[r²SCAN] alpha-quartz SiO₂, Al incorporated on the Si sublattice complexed with an O vacancy, q = +1 (remark: such values missed their lab check; an unsure alignment): defect-induced change in the 1s binding energy of one oxygen atom 5.1 Å from the center of the defect (initial-state model, relative to the perfect crystal) = 0.54 eV, silicon 2p initial-state core-level shift (CLS) in binding energy with respect to the pristine crystal, for the one atom with the lower value among 2 inequivalent types 5.2 Å from the center of the defect = 0.23 eV, initial-state ΔEB(Si 2p) w.r.t. perfect crystal (avg. of 2 atoms at r = 5.2 Å from defect center, higher-valued of 2 site types at this r) = 1.70 eV, defect-induced change in the 1s binding energy of one oxygen atom 6.6 Å from the center of the defect (initial-state model, relative to the perfect crystal) = 1.24 eV